DFT-HSE06 predicts that ordered In0.5Al0.5N in R-3m, #166 has a computed band gap Eg of 3.1 eV. As measured, In0.5Al0.5N (alloy, wurtzite, P63mc) has an optical gap of 2.56 eV (film, sputtered on sapphire, degenerate n-type 10^20-10^21 cm-3, Burstein-Moss shifted).
DFT-HSE06 gives Cd4Hg3S6Se in R3m, #160 (at 4 GPa) a computed band gap Eg of 0.8 eV.
r2SCAN+rVV10 gives Pb3SnS4 in C2/m a computed band gap Eg of 0.2 eV.
DFT-HSE06 gives MgAg2SiSe4 in I-4, #82 a computed band gap Eg of 2.2 eV.
DFT-r2SCAN predicts that Fr6H2BrCl3 in Cm, #8 (+1.5% biaxial strain in the (100) plane) has a computed band gap Eg of 3.0 eV.
BEEF-vdW predicts that Sc2Hf3N4 in P-3m1 has a computed band gap Eg of 0.0 eV.
DFT-HSE06 gives ordered Cd0.75Mg0.25S0.5Te0.5 in R3m, #160 a computed band gap Eg of 1.0 eV.
r2SCAN-L predicts that WNbSi4 in P4/nmm, #129 has a computed band gap Eg of 0.0 eV.
DFT-PBEsol gives Sr2Hf3S8 in C2/m, #12 (at 2 GPa) a computed band gap Eg of 1.5 eV.
B1WC gives CdS in P3121, #152 a computed band gap Eg of 1.6 eV. Experimentally, CdS (hexagonal (greenockite)) has a band gap of 2.42 eV (direct).
BEEF-vdW gives ordered Sn0.5Ge0.5AsSe in Pnna, #52 a computed band gap Eg of 1.3 eV.
HSE12s predicts that Pt7Ni2 in P-31m, #162 (+0.8% biaxial strain in the (11-20) plane) has a computed band gap Eg of 0.0 eV.
r2SCAN+rVV10 gives MnPt3 in Pm-3m (on the lattice of MnFe3) a computed band gap Eg of 0.0 eV.
HISS gives Cu2CdZrS2Se2 in Fmm2, #42 a computed band gap Eg of 2.4 eV.
DFT-r2SCAN gives ZrTe2Cl2 in C2/m, #12 a computed band gap Eg of 0.0 eV.
HSE12s predicts that PtCu2Al in F-43m, #216 has a computed band gap Eg of 0.0 eV.
HSE06+D3(BJ) gives HfZrSnS6 in Cm, #8 (+2% biaxial strain in the (001) plane) a computed band gap Eg of 1.1 eV.
GAM gives ScCoIr2B2 in Cccm, #66 (-1% biaxial strain in the (010) plane) a computed band gap Eg of 0.0 eV.
AM05 gives ordered Cd0.2Zn0.8S0.2Te0.8 in Imm2, #44 a computed band gap Eg of 0.9 eV.
DFT-HSE06 predicts that Sc3MgGa2 in P4/mmm, #123 (on the lattice of Sc3ZnGa2) has a computed band gap Eg of 0.0 eV.
DFT-PBEsol predicts that MoVW2 in F-43m has a computed band gap Eg of 0.0 eV.
DFT-HSE06 gives In2Al2NP3 in Pmm2 a computed band gap Eg of 0.8 eV.
DFT-PBEsol predicts that AuGaI4 in I-4, #82 (on the lattice of AgGaI4) has a computed band gap Eg of 1.8 eV.
DFT-PBEsol gives TaWAs2 in Imm2, #44 a computed band gap Eg of 0.0 eV.
DFT-HSE06 predicts that In3Ga2P2Sb3 in R3m (-1% uniaxial strain along [0001]) has a computed band gap Eg of 0.0 eV.
DFT (LDA) predicts that As4O7 in P-1 has a computed band gap Eg of 2.1 eV.
SCAN predicts that GaAl2P3 in I-4m2, #119 (-2% biaxial strain in the (001) plane) has a computed band gap Eg of 1.7 eV.
DFT-HSE06 gives Sc4YN5 in Immm, #71 a computed band gap Eg of 0.9 eV.
rSCAN gives MoCl6 in P-31m, #162 (at 1 GPa) a computed band gap Eg of 1.1 eV.
DD-r2SCANH gives tetragonal perovskite KNbO3 a computed band gap Eg of 3.5 eV.
HSE06+D3(BJ) gives POFCl2 in P21/c, #14 (at 2 GPa) a computed band gap Eg of 7.1 eV.
DFT-HSE06 predicts that ordered Ba0.5Sr0.5NbO3 in Fm-3m, #225 (at 2.5 GPa) has a computed band gap Eg of 0.0 eV.